DFT results

Task: estimate the rev-vdW-DF2//r2SCAN+rVV10 result for the reaction O-SiHMe(OEt)* + O3 → O-SiMe(OEt)(OOOH)* (oxidant's insertion; following O-H* + SiHMe(OEt)2 → O-SiHMe(OEt)* + EtOH; the grafted Si is bonded to one O of the surface) on α-cristobalite SiO2(101) with 4.9 single silanols per nm² (1.63 nm² cell) (remark: not checked against measurements; one determinant describes ozone poorly).
Answer: activation barrier (from the adsorbed state) 0.20 eV, transition-state energy (relative to the separated reactants) -0.05 eV, reverse barrier 3.42 eV and overall barrier (largest rise from any state to a later one) 0.20 eV

Q: What does HSE06-D3(BJ)//r2SCAN+rVV10 with a ωB97M-V cluster correction give for the etch step (*Ge)2(*GeF)GeF + MeOH(g) → (*Ge)2(*GeF)Ge(OCH3) + HF(g) (MeOH replacing F) on fluorine-passivated Ge(100)-2×1 surface with one fluorine atom on each dimer atom (simulation box with 1.28 nm² in-plane area) (remark: r2SCAN+rVV10 missed its lab check on barriers)?
A: The activation barrier (from the adsorbed state) is 0.48 eV, the transition-state energy (relative to the separated reactants) is -0.21 eV, the reverse barrier (from the adsorbed products) is 0.39 eV and the overall barrier (largest rise from any state to a later one, desorption included) is 0.68 eV.